Simulation summary

In4TeSe3 (R3m) by an optimally tuned hybrid (PBE-based, with a spin-orbit correction) → calculated band gap indirectness (E_dir − Eg) from the optimally tuned hybrid 0.00 eV
AlGa3Sm4Sr4O16 (P-1) by rev-vdW-DF2 → volume 12.9 Å³ per atom